Compound	Symmetry	Theory	Enthalpy of formation [eV per atom]
Sr2Co12P7	P-6	r2SCAN	-0.53
RbKNiBr4	P21/m	r²SCAN+U+rVV10	-1.38